DFT results

NbAu2 [Cmcm], Li at the Au position, 1 of 24 replaced | DFT (r2SCAN) | electronic DOS in a window of about ±0.4 eV centered on the Fermi energy: 0.554 states/eV per atom
Sr2RuGa [R3m] | r2SCAN+D3(BJ)-ATM | electronic DOS in a window of about ±0.4 eV centered on the Fermi energy: 0.659 states/eV per atom
infinite-layer SrCuO2 | r2SCAN+rVV10 | electronic DOS in a window of about ±0.4 eV centered on the Fermi energy: 0.175 states/eV per atom
Cr2WMoC4 [Pmm2], neutral Mo-on-W antisite, 32-atom cell | DFT (PBEsol) | electronic DOS in a window of about ±0.4 eV centered on the Fermi energy: 0.294 states/eV per atom